DFT results

Calculations on Mn₃Ti₅Ge₄ in C2/m, monoclinic with DFT (PBEsol) yield a cell volume per atom of 14 A^3/atom.